First-principles data

YRh₂Zn₃ in #28 was studied in PBEsol, where its volumetric mass density equals 8.39 g/cm³ and its DOS(EF) equals 0.44 per eV per atom.
Within r2SCAN, HoRh₃O₆ in #12 is found to have an E_f of -1.62 eV/atom.
SmSF in #129 was studied in r2SCAN, where its E_f equals -3.38 eV/atom.
Within HSE06+D3, Hg₃HfCl₆ in #12 is found to have a theoretical smallest valence-to-conduction band separation at the same k-point of 3.11 eV, a volumetric mass density of 6.27 g/cm³ and an energy relative to the most stable decomposition products of -14 meV/atom.
Within G0W0 from r2SCAN, NaLi2VO4 in I-42m is found to have a theoretical Eg,dir − Eg (G0W0+SOC) of 0.11 eV.
Within r2SCAN, KCuThTe₃ in #63 is found to have a volumetric mass density of 5.89 g/cm³, an energy relative to the most stable decomposition products of -26 meV/atom and a cohesive energy of the solid of 4.09 eV/atom.
SrGeOSe₂ in #19 was studied in r2SCAN, where its E_f equals -1.64 eV/atom.
Within r2SCAN, Lu₂Pt in #139 is found to have a volumetric mass density of 12.67 g/cm³, a cohesive energy of the solid of 5.65 eV/atom and a DOS(EF) of 0.675 per eV per atom.